Computed values

1. Pt3Cu2In (Cmmm, orthorhombic): r2SCAN meta-GGA small-sphere absorption in water over the 400–700 nm range 17 μm²/μm³, small-sphere absorption in water over the 700–1350 nm range 5.8 μm²/μm³
2. Pd5ZnAs (P4/mmm, tetragonal): r2SCAN meta-GGA small-sphere absorption in water over the 400–700 nm range 16 μm²/μm³, small-sphere absorption in water over the 700–1350 nm range 4.0 μm²/μm³